Simulation summary

RbRhTe2 (space group R-3m), carriers: electrons | a thermal average over PBEsol's bands (fitted to HSE06's, with spin-orbit coupling) | electron conductivity effective mass (HSE06): 0.259 m_0
Pb3As4O9 (space group No. 160), temperature: 300 | HSE06 | lattice part of the thermal conductivity parallel to c at room temperature (Boltzmann transport theory, HSE06 hybrid DFT): 0.97 W/mK
BeF2 (space group No. 36), temperature: 300 | r2SCAN+rVV10 | largest principal value of the lattice thermal conductivity tensor at room temperature from r²SCAN with van der Waals interactions: 27.4 W/mK | isotope-pure κph at room temperature, averaged over directions (BTE, r2SCAN): 13.20 W/mK | four-phonon scattering fraction for heat-carrying modes at room temperature from the Boltzmann transport equation with r2SCAN: 15.0 % | Λ50 at room temperature (phonon BTE, r2SCAN): 10.1 nm | a-axis lattice thermal conductivity at room temperature (r2SCAN, phonon BTE): 27.41 W/mK | lattice thermal conductivity along the b axis at room temperature (BTE, r2SCAN): 1.68 W/mK
Na2Sr2N (space group P-3m1), (0001) surface | r²SCAN | surface energy γ: 0.2 J m-2
Ga6N5 (space group No. 156) | r²SCAN | net magnetic moment μ: 0.0 μB/atom
Sr2Rh3Ir2B4 (space group No. 69), spin-orbit: if heavy | Eliashberg theory (on r2SCAN's linear response, with PBEsol's spin-orbit correction) | superconducting transition temperature from isotropic Eliashberg theory: 10.6 K | r2SCAN superconducting critical temperature from the anisotropic Eliashberg equations with any spin–orbit coupling (SOC) correction applied: 14.4 K | λ: 0.82 | Allen-Dynes logarithmic average frequency ωln (r2SCAN, any SOC correction included): 25.4 meV | linear specific heat coefficient γel (r2SCAN, incl. any SOC correction): 20.92 mJ/(mol K²) | intrinsic London penetration depth from r²SCAN, with any correction for spin-orbit coupling: 88 nm
CdGa4ON4 (space group P3m1), temperature: 300 | r²SCAN | c-axis lattice thermal conductivity at room temperature from the Boltzmann transport equation with r2SCAN: 17.71 W/mK
(02-21)-oriented TlHg3Cd3GeSb3Se12 surface (space group No. 146) | r2SCAN+rVV10 | surface energy γ: 0.5 J m-2
La2BeO4 (space group No. 62) | r²SCAN | E_f: -3.5 eV atom⁻¹
Sr2SiSb4 (space group No. 122) | r²SCAN | shear modulus G: 10 GPa | elastic modulus: 27 GPa
Ba2AlSbTe5 (space group No. 62) | r2SCAN+rVV10 | calculated band gap: 1.7 eV
Na3HTe (space group No. 221), temperature: 300 | r²SCAN | c-axis lattice thermal conductivity at room temperature from the Boltzmann transport equation with r2SCAN: 1.60 W/mK